{"formula": "Mg3Zn2S3Se2", "sg": "R3m", "xc": "r2SCAN", "mh* (harmonic average over directions) [m_e]": 0.479}
{"formula": "rhombohedral AgNa₂LaI₆", "sg": "R3", "xc": "HLE17", "remark": "doubtful", "mh* (harmonic average over directions) [m_e]": 3.425}
{"formula": "BaMg3Te4", "sg": "P4/mmm", "xc": "r2SCAN", "mh* (harmonic average over directions) [m_e]": 0.304}
{"formula": "rhombohedral NaLaHf₂O₆", "sg": "R3", "xc": "vdW-DF-C09", "remark": "doubtful", "mh* (harmonic average over directions) [m_e]": 3.652}
{"formula": "trirutile ZnTa₂O₆", "xc": "PBEsol", "mh* (harmonic average over directions) [m_e]": 1.891, "modulus of rigidity (Hill average) [GPa]": 84.75, "Young's modulus E in the Hill approximation [GPa]": 222.8, "single-crystal elastic constant C11 [GPa]": 251.5, "single-crystal elastic constant C12 [GPa]": 166.2}
{"formula": "monoclinic ordered PtSe₀.₇₅S₁.₂₅", "sg": "Pm", "xc": "r2SCAN+D3(BJ)", "mh* (harmonic average over directions) [m_e]": 1.326, "modulus of rigidity (Hill average) [GPa]": 27.39, "Young's modulus E in the Hill approximation [GPa]": 69.00, "highest zone-center phonon frequency of the computed cell [cm^-1]": 346.0, "alloy formation enthalpy from the R3̄m parent compounds PtS₂ and PtSe₂ [meV/atom]": 5.052, "ν_VRH": 0.260}
{"formula": "tetragonal Ba₂Sr₂As₂O", "sg": "I4/mmm", "xc": "r2SCAN", "mh* (harmonic average over directions) [m_e]": 0.321, "modulus of rigidity (Hill average) [GPa]": 30.69, "Young's modulus E in the Hill approximation [GPa]": 75.64, "single-crystal elastic constant C11 [GPa]": 100.2, "single-crystal elastic constant C12 [GPa]": 24.27}
{"formula": "MgZn7S6Se2", "sg": "P3m1", "xc": "r2SCAN", "mh* (harmonic average over directions) [m_e]": 0.457}
{"formula": "monoclinic KNaLi₂Be₄Sb₂P₂", "sg": "Cm", "xc": "r2SCAN", "remark": "doubtful: the gap is so narrow that the bands may be inverted", "mh* (harmonic average over directions) [m_e]": 0.326}
{"formula": "monoclinic Cs₃K₃BrCl₂I₃", "sg": "Cm", "xc": "EV93", "remark": "doubtful", "mh* (harmonic average over directions) [m_e]": 1.918}
{"formula": "monoclinic In₂ZnSnN₄", "sg": "Pm", "xc": "TASK", "remark": "doubtful: the gap is so narrow that the bands may be inverted", "mh* (harmonic average over directions) [m_e]": 0.153}
{"formula": "orthorhombic RbAsH₂", "sg": "Imm2", "xc": "PBEsol", "mh* (harmonic average over directions) [m_e]": 0.488}
{"formula": "trigonal Cd₅ZnSe₃Te₃", "sg": "P3m1", "xc": "r2SCAN+D4", "mh* (harmonic average over directions) [m_e]": 0.281}
{"formula": "orthorhombic Zn₂Cd₂SeTe₃", "sg": "Amm2", "xc": "LDA", "mh* (harmonic average over directions) [m_e]": 0.144}
{"formula": "tetragonal Cs₂CaMgAs₂", "sg": "P4̄m2", "xc": "r2SCAN", "remark": "doubtful", "mh* (harmonic average over directions) [m_e]": 1.900}
{"formula": "AgAl2O3Br", "sg": "Cm", "xc": "optB88-vdW", "remark": "doubtful", "mh* (harmonic average over directions) [m_e]": 0.608}
{"formula": "rhombohedral YMg₂SbO₆", "sg": "R3", "xc": "r2SCAN+D3(BJ)", "remark": "doubtful", "mh* (harmonic average over directions) [m_e]": 3.818}
{"formula": "orthorhombic RbHgAuS₂", "sg": "Cmme", "xc": "PBEsol", "mh* (harmonic average over directions) [m_e]": 0.707}
{"formula": "monoclinic Cd₂Si₂AsN₃", "sg": "C2", "xc": "PBEsol", "remark": "doubtful: the gap is so narrow that the bands may be inverted", "mh* (harmonic average over directions) [m_e]": 0.697}
{"formula": "tetragonal Bi₂O₂ClI", "sg": "P4mm", "xc": "r2SCAN", "remark": "doubtful", "mh* (harmonic average over directions) [m_e]": 0.678}
{"formula": "monoclinic B₅N₂P₂As", "sg": "Cm", "xc": "r2SCAN+SOC", "remark": "doubtful", "mh* (harmonic average over directions) [m_e]": 0.333}
{"formula": "tetragonal Lu₂WO₆", "sg": "I4̄2m", "xc": "TASK", "remark": "doubtful", "mh* (harmonic average over directions) [m_e]": 2.053}
{"formula": "orthorhombic YTiNO₂", "sg": "I2₁2₁2₁", "xc": "WC", "mh* (harmonic average over directions) [m_e]": 0.860}
{"formula": "LaLuY2O6", "sg": "Pm", "xc": "LDA", "remark": "doubtful", "mh* (harmonic average over directions) [m_e]": 1.094}